Computed values

Crystal; Space group; Case; Theory; Remark; Result; observed
indium antimonide-I; -; (110) facet; HSE06, as a correction to r²SCAN+rVV10; -; "ionisation energy by HSE06 4.77 eV; electron affinity by HSE06 at the most stable face 4.16 eV"; ionisation energy = 4.77 eV (single crystal, (110) face, photoelectric threshold), electron affinity = 4.59 eV (single crystal, (110) face, photoelectric threshold minus gap)
BaLa2O4; Fd-3m, cubic; (100) facet; HSE06, as a correction to r²SCAN+rVV10; from the mean of two faces 0.5 eV apart; "ionisation energy by HSE06 4.69 eV; electron affinity by HSE06 at the most stable face -0.18 eV"; -
RbBiZnTe3; Cmcm; (010) surface; HSE06, as a correction to r²SCAN+rVV10; about 1.6 eV more on a face of like energy; "ionisation energy by HSE06 3.50 eV; electron affinity by HSE06 at the most stable face 2.64 eV"; -
LaAsO3; P21/m, monoclinic; (11-1) facet; HSE06, as a correction to r²SCAN+rVV10; -; "ionisation energy by HSE06 6.10 eV; electron affinity by HSE06 at the most stable face 2.14 eV"; -
Ba2Bi2O5; P21/c, monoclinic; (100) facet; HSE06, as a correction to r²SCAN+rVV10; -; "ionisation energy by HSE06 5.30 eV; electron affinity by HSE06 2.49 eV"; -
CrF3; R-3c; (01-12) surface; HSE06, as a correction to r²SCAN+rVV10; about 0.9 eV more on a face of like energy; "ionisation energy by HSE06 10.53 eV; electron affinity by HSE06 at the most stable face 5.18 eV"; -
LaCoN3; C2/m, monoclinic; (001) facet; HSE06, as a correction to r²SCAN+rVV10; about 1.4 eV less on a face of like energy; "ionisation energy by HSE06 4.91 eV; electron affinity by HSE06 3.57 eV"; -
Bi3NbO7; C2221, orthorhombic; (001) facet; HSE06, as a correction to r²SCAN+rVV10; "from the mean of two faces 1.1 eV apart; about 1.3 eV less on a face of like energy"; "ionisation energy by HSE06 5.68 eV; electron affinity by HSE06 at the most stable face 2.67 eV"; -
TbAgTe2; P-421m, tetragonal; (001) facet; HSE06, as a correction to r²SCAN+rVV10; 4f levels left out; "ionisation energy by HSE06 5.23 eV; electron affinity by HSE06 3.75 eV"; -